When a (010) film of Cu2SiS3 (about 11 Å thick (on the ordered crystal's own axes)) is calculated with r2SCAN, the IP is 4.70 eV.
When Cl_Au⁰ in a sheet of silver gold chloride AgAuCl₄ (calculated in a cell of 36 atoms) is calculated with r2SCAN, the IP is 7.02 eV.
We ran PBEsol on a (11-20)-oriented surface of indium gallium telluride InGaTe in P3m1 (4.2 Å thick film) and found that its IP is 4.26 eV.
We ran HSEsol on a (100)-oriented surface of cesium uranium oxide Cs₂UO₄ in I4/mmm (8.7 Å thick film) and found that its IP is 4.42 eV.
When a (001)-oriented surface of monoclinic NaSbS₂ in C2/c (5.7 Å thick film) is calculated with r2SCAN, the IP is 5.27 eV.
We ran HSE06+D3(BJ) on a two-dimensional (2D) nanosheet of titanium chloride TiCl₂ in R3m (N = 3 layers) and found that its IP is 4.51 eV.
We ran optPBE-vdW on the (010) surface of RbInP in C2/m (4.2 Å film) and found that its IP is 2.20 eV.
We ran r2SCAN on a (100)-oriented surface of Cs₂SnCl₄Br₂ in I4/mmm (7.5 Å thick film) and found that its IP is 7.22 eV.